compound	symmetry	system	method	remark	result
AgBa2LiP2	P-6m2, hexagonal	Li-site Pd (PdLi), 1 in 4	HISS	-	calculated largest eigenvalue gap in the neighborhood of the Fermi level 1.004 eV; calculated HOMO-LUMO gap 0.000 eV
InAu2PdCo	P3m1, trigonal	In-site Hg (HgIn), 1 in 6	PET-OMat-S (machine-learned potential)	-	energy of substitution 0.87 eV
YRu6As4	P-6m2	-	r2SCAN+SOC	-	electronic density of states near the Fermi level (within about 0.4 eV) 0.512 states/eV per atom
GeSi3C3Sn	Amm2, orthorhombic	(0 1 0) surface plane, 6.9 Å film	HISS	-	calculated band gap E_g 0.00 eV
Ca4Sn2N	-	(001) film, about 7 Å thick (on the ordered crystal's own axes), with Cd for the outermost Ca	DFT (LDA)	-	electronic density of states near the Fermi level (within about 0.2 eV) 0.372 states/eV per atom
Pt2SnZrS8	P3m1, trigonal	neutral interstitial Li atom (Li_{i}), 36-atom cell	hybrid DFT (HSE06)	-	calculated largest eigenvalue gap in the neighborhood of the Fermi level 0.557 eV; calculated HOMO-LUMO gap 0.000 eV
Bi5Ba8Se	I-4, tetragonal	neutral Ba vacancy (VBa) (9-fold site), 28-atom cell	DFT (r2SCAN)	-	average outward relaxation of the first-neighbor shell around the defect -0.039 Å; max. displacement of host atoms 0.634 Å
TaSe2	Cm, monoclinic	Se-site I (ISe) (site 1 of 2), 1 in 24	rVV10	-	energy of substitution -0.18 eV
MoTa3	P2_1/m, monoclinic	-	OFR2	-	electronic density of states near the Fermi level (within about 0.2 eV) 0.917 states/eV per atom
V10Ge7	P-31m, trigonal	Ge-site Al (Al_{Ge}) (6-fold site), 7.14% Al	DFT-PBEsol	-	electronic density of states near the Fermi level (within about 0.4 eV) 0.784 states/eV per atom
Sn4GeSiC2	Pm, monoclinic	-	PET-OMat-S (machine-learned potential)	doubtful: the cell and its end members may not have kept one structure	mixing energy relative to Ge5SiC2 and Sn5SiC2 in the Pm structure -24.41 meV atom⁻¹
ordered Mg0.5Zn0.5Te	-	(110)-cut slab, about 11 Å thick	GAM	-	calculated minimum direct energy gap 1.869 eV